At the r2SCAN level, FeCoGa in P-3m1, no. 164 shows a bulk modulus B_0 of 156 GPa.